Computed values

Q: What does DFT (PBEsol) give for neutral Si on the Mg site (7-fold site) in La2 Mg6 Si3 (space group #157) (66-atom cell, from the pure elements)?
A: The defect formation energy is 0.8 eV.

Q: What does DFT (r2SCAN) give for neutral Te on the Hg site in Hg2 S1 Te1 (space group #122) (32-atom cell, from the pure elements)?
A: The defect formation energy is 1.7 eV.

Task: estimate the rVV10 result for a neutral Mo vacancy in Mo2 S8 Ta1 Ti1 (space group #187) (36-atom cell, from the pure elements).
Answer: defect formation energy 5.4 eV

Q: What does DFT (r2SCAN) give for a neutral Sn-on-Cu antisite (site 2 of 4) in ScCu8Sn3 (space group P3m1) (36-atom cell, from the pure elements)?
A: The defect formation energy is 1.1 eV.